Calculated properties

rVV10 run on monoclinic CCl3F3Si (C2/m, no. 12), at 1 GPa finished: directional harmonic mean hole mass ⟨1/mh*⟩⁻¹ = 2.196 m₀